First-principles data

| Formula | Case | Functional | SiH₃ kinetic energy perpendicular to the surface at 11.77 fs [eV] | SiH₃ kinetic energy perpendicular to the surface at 22.05 fs [eV] | SiH₃ kinetic energy perpendicular to the surface at 37.46 fs [eV] | SiH₃ kinetic energy perpendicular to the surface at 55.54 fs [eV] | SiH₃ kinetic energy perpendicular to the surface at 79.74 fs [eV] |
|---|---|---|---|---|---|---|---|
| modified H:Si(110), 1 ML H on top Si sites plus 3.2 H per nm² | recoil ejection of SiH3 from the surface, kick along the outward normal to the group SiH3 as a whole, which has 1 Si-Si bond to the surface and whose Si lies 0.91 Å below the highest atom, 1.25 nm² cell at 0 K, one trajectory after a recoil of 4.1 eV | r²SCAN molecular dynamics | 3.38 | 2.53 | 1.56 | 0.83 | 0.45 |